Simulation summary

Compound  Space group  System  Functional  Result  expt.
silver antimonide Ag₃Sb  Pmmn  nonmagnetic calculation  r2SCAN+rVV10  volumetric mass density 9.70 g/cc; E_coh 3.04 eV per atom; density of states at the Fermi energy 0.193 per eV per atom  Ag3Sb (phase not stated): density 9.88 g/cm³
NiTiSiO₅  P-1  -  r2SCAN+U  volumetric mass density 4.26 g/cc; decomposition energy (negative if stable) 38 meV atom⁻¹  -
zirconium titanium oxide Zr₂TiO₆  C2/c  -  DFT (r2SCAN)  volumetric mass density 5.55 g/cc; decomposition energy (negative if stable) 26 meV atom⁻¹; E_coh 7.26 eV per atom  -
aluminum boride Al₆B  P-3m1  -  DFT (r2SCAN)  volumetric mass density 2.76 g/cc; decomposition energy (negative if stable) 74 meV atom⁻¹; E_coh 3.90 eV per atom; density of states at the Fermi energy 0.33 per eV per atom  -
Co4Sn5  C2/m  -  DFT (r2SCAN)  volumetric mass density 8.69 g/cc; decomposition energy (negative if stable) 77 meV atom⁻¹; E_coh 3.84 eV per atom; density of states at the Fermi energy 0.52 per eV per atom  -
Ag3Sn7  Im-3m  -  r2SCAN+rVV10  volumetric mass density 7.77 g/cc; E_coh 3.20 eV per atom; density of states at the Fermi energy 0.528 per eV per atom  -
Ca-Mn-Pt compound CaMn₃Pt₂  P6/mmm  -  DFT (r2SCAN)  volumetric mass density 8.82 g/cc; decomposition energy (negative if stable) 80 meV atom⁻¹; E_coh 4.44 eV per atom; density of states at the Fermi energy 0.26 per eV per atom  -
SiO₂  I4/m  -  DFT (r2SCAN)  volumetric mass density 3.54 g/cc; decomposition energy (negative if stable) 211 meV atom⁻¹; E_coh 6.26 eV per atom  SiO2 (hexagonal quartz-like): density 2.65 g/cm³; SiO2 (phase not stated): cohesive energy 424 kcal/mol
Fe3Ni2Cu3  P4mm  -  DFT (r2SCAN)  volumetric mass density 8.61 g/cc; decomposition energy (negative if stable) 97 meV atom⁻¹; E_coh 4.33 eV per atom; density of states at the Fermi energy 0.76 per eV per atom  -
manganese rhodium sulfide Mn₂Rh₂S₅  R3m  -  r2SCAN+rVV10  volumetric mass density 5.05 g/cc; decomposition energy (negative if stable) 32 meV atom⁻¹; E_coh 4.59 eV per atom  -
TiTaO3  Pmmn  -  r2SCAN+U  volumetric mass density 8.01 g/cc; decomposition energy (negative if stable) 96 meV atom⁻¹  -
Hf-V-Pd compound HfVPd₆  Fm-3m  -  DFT (r2SCAN)  volumetric mass density 11.82 g/cc; decomposition energy (negative if stable) 4 meV atom⁻¹; E_coh 5.03 eV per atom; density of states at the Fermi energy 0.36 per eV per atom  -